DFT results

| Crystal | Symmetry | System | Functional | Result | lab value |
|---|---|---|---|---|---|
| Ba3Cu2ZnAs3 | P-62m | - | PBE | density 5.87 g cm⁻³; energy relative to competing phases 43 meV atom⁻¹; crystal binding energy relative to isolated atoms 3.28 eV/atom; density of states at the Fermi energy 0.35 per eV per atom | - |
| AlPt3Sc3Si2 | P-62m | - | PBE | density 8.86 g cm⁻³; energy relative to competing phases 14 meV atom⁻¹; crystal binding energy relative to isolated atoms 5.77 eV/atom; density of states at the Fermi energy 0.46 per eV per atom | - |
| Be2HCl3 | P-31m | - | r2SCAN+rVV10 | calculated band gap 6.3 eV | - |
| OsO2 | P42/mnm | - | PBE | density 11.32 g cm⁻³; energy relative to competing phases 2 meV atom⁻¹; crystal binding energy relative to isolated atoms 5.78 eV/atom; density of states at the Fermi energy 0.47 per eV per atom | density 11.4 g/cm³ (tetragonal, 298 K), cohesive energy 5.47 eV per atom (heats of formation) |
| PbPtK2 | Cmcm | - | PBE | density 5.79 g cm⁻³; energy relative to competing phases 95 meV atom⁻¹; crystal binding energy relative to isolated atoms 2.65 eV/atom; density of states at the Fermi energy 0.81 per eV per atom | - |
| SnMnF4 | I41md | - | r2SCAN+U+rVV10 | net spin moment 0.0 μB per atom | - |
| IO2 | P21/c | - | diffusion Monte Carlo on cohesion (with LDA's fixed nodes, against r2SCAN+rVV10) | DMC correction to the cohesive energy -0.38 eV/atom | - |
| MgZrF6 | R-3 | - | r²SCAN | cell volume per atom 15 Å³ per atom | - |
| YKFr2Cl6 | I4/m | - | r2SCAN0 | net spin moment 0.0 μB per atom | - |
| BeLu2Se4 | Fd-3m | - | r2SCAN+rVV10 | cell volume per atom 23 Å³ per atom | - |
| HfO2 | P21212 | - | r²SCAN | ΔEf -3.7 eV/atom | HfO2 (monoclinic, P21/c): formation enthalpy -1144.7 kJ/mol (298 K) |
| Pa2O3Cl4 | C2/m | - | r2SCAN+rVV10 | interchain binding energy 190 meV/Å | - |
| TaHfO3N | Pc | - | HSE06 | cell volume per atom 11 Å³ per atom | - |
| Tl4GeTe4 | P21 | non-spin-polarized | r2SCAN+rVV10 | density 7.49 g cm⁻³; crystal binding energy relative to isolated atoms 2.86 eV/atom | - |
| PI5 | P63/mmc | - | HSE06+D3 | net spin moment 0.0 μB per atom | - |
| TaCo2IrH | Pmma | - | r²SCAN | density 15.30 g cm⁻³; crystal binding energy relative to isolated atoms 5.59 eV/atom; density of states at the Fermi energy 0.196 per eV per atom | - |
| Cs2CoPdF6 | Fm-3m | - | r2SCAN+rVV10 | largest atomic magnetic moment 2.50 Bohr magnetons; μ0M 0.08 T | - |
| BiSrO3 | R-3 | - | HSE06 | calculated band gap 1.5 eV | - |
| CrLi2O3 | Ama2 | - | r2SCAN+U | cell volume per atom 10 Å³ per atom | - |
| MoNiLi4O6 | C2 | - | PBE | ΔEf -1.8 eV/atom | - |
| Gd2PBr2 | P-3m1 | - | r2SCAN+rVV10 | cell volume per atom 28 Å³ per atom | - |
| EuPtBi | P63mc | - | r²SCAN | ΔEf -0.9 eV/atom | - |
| Fe5NaO8 | Pmna | - | r2SCAN+U | cell volume per atom 11 Å³ per atom | - |
| NaCu3Te2 | R-3m | - | r2SCAN+D3 | density 6.51 g cm⁻³; energy relative to competing phases 52 meV atom⁻¹ | - |
| Ta3Nb2Si2B | Fmmm | - | PBE | cell volume per atom 15 Å³ per atom | - |
| NaCl-type BaO | - | - | HSE06 | cell volume per atom 21 Å³ per atom | - |
| Ba3Ga5Si | P-6m2 | - | r²SCAN | net spin moment 0.0 μB per atom | - |
| Al2MgSe4 | P-3m1 | - | HSEsol | ΔEf -1.1 eV/atom | - |
| MgFeNi6H2 | Fm-3m | - | r²SCAN | net spin moment 0.6 μB per atom | - |
| Sn8Si17O32S18 | P-3m1 | - | r2SCAN+rVV10 | net spin moment 0.0 μB per atom | - |
| ThNi2P2 | P4/nmm | - | HSE06 | calculated band gap 0.0 eV | - |
| Li2Ti2NbF15 | I4/m | - | r2SCAN+rVV10 | density 3.19 g cm⁻³; crystal binding energy relative to isolated atoms 5.14 eV/atom | - |